Simulation summary

Crystal, Space group, experiment, Theory, Formation enthalpy [eV per atom]
orthorhombic Fe2O5Zr, Cmcm, -, r²SCAN+U, -2.43
tetragonal O4PuRb2, I4/mmm, -, r²SCAN+U, -2.44
anti-PbCl2-type Rb2S, -, Rb2S (Fm-3m): formation enthalpy -361 kJ/mol (298 K), r²SCAN+rVV10, -1.23
rhombohedral AlBa2Pt6Si, R-3m, -, DFT-r2SCAN, -0.90
CsNaPb2Cl6, R3, -, r²SCAN+rVV10, -1.73
triclinic Ag2CsO6Se2, P-1, -, DFT-r2SCAN, -0.81
orthorhombic Fe4Ge6Sc, Fmm2, -, DFT-r2SCAN, -0.08
trigonal FK2O2Rh, P-3m1, -, DFT-r2SCAN, -1.78
tetragonal HfRhTi2, P4/mmm, -, DFT-r2SCAN, -0.42
tetragonal CuSb2Tm, P4/nmm, -, DFT-r2SCAN, -0.64
cubic Al3Er, Pm-3m, -, DFT-r2SCAN, -0.46
LaMg2InSi, I4mm, -, DFT-r2SCAN, -0.45
triclinic F6GeK2V, P-1, -, r²SCAN+U, -2.74
tetragonal CrO6SbZr, P42nm, -, r²SCAN+U, -2.57
V5Ni4P4, I4/m, -, DFT-r2SCAN, -0.81
orthorhombic CaMgZn, Pnma, -, DFT-r2SCAN, -0.21